HSE06 run on α-quartz SiO2 in P3221, Mg on Si's site next to Mg on Si's site (remark: Mg_Si–Mg_Si can rearrange into a lower defect; shallow levels aren't counted) finished: highest stable charge state = 0 e
HSE06 run on cubic BN, Be_B–C_B center (remark: shallow levels aren't counted) finished: highest stable charge state = 0 e, most negative stable charge state = -2 e